Calculated properties

formula	symmetry	case	method	remark	result
Eu3Os2O10	C2/m	189Os Mössbauer effect	r²SCAN	-	nuclear quadrupole coupling constant of osmium 19.95 mm/s; principal EFG component Vzz at the Os site 28.0 ×10²¹ V/m²; ηQ(Os) 0.19
Ti3PdPt2	Cmmm	-	r²SCAN	-	principal EFG component Vzz at the Pd site -0.49 ×10²¹ V/m²; ηQ(Pd) 0.28; magnitude of the Pd quadrupole coupling constant 7.87 MHz; frequency of the uppermost Pd NQR line 2.33 MHz; principal EFG component Vzz at the Pt site -6.09 ×10²¹ V/m²; ηQ(Pt) 0.05
Ca6Ge2N	Fm-3m	-	r²SCAN	-	net magnetization 0.00 Bohr magnetons per atom
Ba2TiO3F	P4/nmm	-	HSE06	-	highest Ti on-site moment magnitude within atom-centered spheres 0.66 μB
body-centered cubic K	-	-	LAK	-	C33 4.3 GPa
SrMoN3	P1	nitrogen vacancy defect, site 1a at 0.65 0.38 0.68, in equilibrium with the phases into which the crystal would decompose	r²SCAN with HSE06 band edges	further charges may be stable	formation energy (charge +2, Fermi level at VBM) -1.65 eV
kyanite (Al2SiO5)	-	substitutional magnesium impurity at the aluminum site, site 2i at 0.45 0.7 0.7	DD-RSH-CAM	further charges may be stable	E(+/0) - E_VBM 1.69 eV; E_CBM - E(+/0) 8.30 eV
CaY5Mg4	P4/mmm	-	r²SCAN	-	principal EFG component Vzz at the Ca site -0.83 ×10²¹ V/m²; ηQ(Ca) 0.32; magnitude of the Ca quadrupole coupling constant 0.816 MHz; frequency of the uppermost Ca NQR line 0.173 MHz
TcO3F	P21/c	at 300 K	r²SCAN+rVV10	-	LTC along the b-axis 2.0 W m-1 K-1
K2AgVS4	Fddd	electrons	r²SCAN+SOC	The undoped crystal's own electrons and holes change the coefficient by 10 μV/K or more up to 10¹⁸ per cm³ at 900 K, and the second set's often at heavier doping and lower temperature too. Those values hang on the gap, and on giving electrons and holes the same relaxation time. r2SCAN usually makes a gap too narrow. HSE06 gives these bands a gap of 2.32 eV; The electrons are so heavy that they may hop rather than move in bands, which the calculation assumes	largest ratio of power factor to scattering time at 900 K 15 ×10¹⁰ W/(m K² s)
ZnTiO3	R-3c	hole carriers	HSE06+SOC	-	absolute Seebeck coefficient S(T = 900 K) at doping level N = 1e+18 cm⁻³ 844 uV/K; absolute Seebeck coefficient S(T = 900 K) at doping level N = 1e+19 cm⁻³ 645 uV/K; absolute Seebeck coefficient S(T = 900 K) at doping level N = 1e+20 cm⁻³ 448 uV/K; absolute Seebeck coefficient S(T = 900 K) at doping level N = 1e+21 cm⁻³ 258 uV/K
C11H17N3O4S	P-1	-	r²SCAN+rVV10 shifted to the HSE06 gap	-	Abbe number Vd 10
MnRu	Pnma	-	r²SCAN	-	Weiss constant θ -489 K
wurtsalt ZnZrN2	P3m1	Zr vacancy, in equilibrium with the phases into which the crystal would decompose	r²SCAN with HSE06 band edges	further charges may be stable	formation energy (charge +4, Fermi level at VBM) 2.71 eV
Sr2YAg	P4mm	-	r²SCAN	-	volume 37.4 Å³ per atom
Mg2IrIn	P63/mmc	-	r²SCAN	-	magnitude of the Ir quadrupole coupling constant 139 MHz; frequency of the uppermost Ir NQR line 69.5 MHz
Hf2Fe3Pt	P63/mmc	-	r²SCAN+SOC	-	magneto-crystalline anisotropy energy density K_MCA -2.75 MJ/m³; magnetocrystalline anisotropy energy -0.52 meV per magnetic atom
BaZn(CO3)F2	P63/m	substitutional lithium impurity at the zinc site, in the growth that favours it most	r²SCAN with HSE06 band edges	further charges may be stable	formation energy for EF in the middle of the band gap -0.52 eV
Ti6NbZn	P4/mmm	-	r²SCAN	-	Weiss constant θ -105 K
Ca6Au3Zn	P21/m	-	r²SCAN	-	ηQ(Zn) 0.13
Cr4VTe8	P-3m1	-	r²SCAN+SOC	-	magneto-crystalline anisotropy energy density K_MCA 0.92 MJ/m³; magnetocrystalline anisotropy energy 0.38 meV per magnetic atom; magnetic anisotropy field HK 4.8 T; hardness parameter κ 2.25; theoretical maximum energy product 45 kJ/m³
LaCoAsN	P4/nmm	-	r²SCAN+SOC	-	mL(Co) with spins along the a direction 0.012 μB
Mg2IrAu	P4/mmm	-	r²SCAN	-	principal EFG component Vzz at the Ir site 3.77 ×10²¹ V/m²; ηQ(Ir) 0.00
ZrCuSiAs	P4/nmm	hole carriers	r²SCAN+SOC	The undoped crystal's own electrons and holes change the coefficient by 10 μV/K or more up to 10²¹ per cm³ at 300 K, up to 10²¹ at 600 K and up to 10²¹ at 900 K, and the second set's often at heavier doping and lower temperature too. Those values, of which some even have their sign reversed, hang on the overlap, and on giving electrons and holes the same relaxation time. r2SCAN can close a real gap. HSE06 gives these bands no gap	absolute Seebeck coefficient S(T = 300 K) at doping level N = 1e+18 cm⁻³ -6 uV/K; absolute Seebeck coefficient S(T = 300 K) at doping level N = 1e+20 cm⁻³ -7 uV/K
PtAu14Zn	Amm2	-	r²SCAN	-	principal EFG component Vzz at the Pt site 6.76 ×10²¹ V/m²; ηQ(Pt) 0.08
K2CdPb	Cmcm	-	r²SCAN+SOC	The undoped crystal's own electrons and holes change the coefficient by 10 μV/K or more up to 10¹⁸ per cm³ at 300 K, up to 10¹⁹ at 600 K and up to 10²⁰ at 900 K, and the second set's often at heavier doping and lower temperature too. Those values hang on the gap, and on giving electrons and holes the same relaxation time. r2SCAN usually makes a gap too narrow. HSE06 gives these bands a gap of 0.36 eV	intrinsic a-axis thermopower at 300 K 57 uV/K; intrinsic a-axis thermopower at 600 K 57 uV/K; intrinsic a-axis thermopower at 900 K 78 uV/K; intrinsic b-axis thermopower at 300 K 293 uV/K; intrinsic b-axis thermopower at 900 K 181 uV/K
NiPtAg2	P4mm	-	r²SCAN	-	principal EFG component Vzz at the Pt site 4.06 ×10²¹ V/m²; ηQ(Pt) 0.00
NH4MnAs3S6	R3	-	r²SCAN+SOC	-	Mn orbital moment for magnetization along [1 0.44 0.23] 0.005 μB; Mn orbital moment for magnetization along [0.08 1 0.01] 0.005 μB
CrAu6Zn	P4/mmm	-	r²SCAN+SOC	-	Cr orbital moment for magnetization along the c axis -0.031 μB; mL(Cr) with spins along the a direction -0.022 μB
SrCa3Ir	C2/m	-	r²SCAN	-	magnitude of the Ir quadrupole coupling constant 209 MHz; frequency of the uppermost Ir NQR line 104 MHz
amorphous Te78Se16Ge6	-	-	r²SCAN	-	static dielectric constant 29.021
Y2Sc3Ir2	C2/m	-	r²SCAN	-	ηQ(Y) 0.22; principal EFG component Vzz at the Ir site -23.2 ×10²¹ V/m²; ηQ(Ir) 0.36; magnitude of the Ir quadrupole coupling constant 457 MHz; frequency of the uppermost Ir NQR line 233 MHz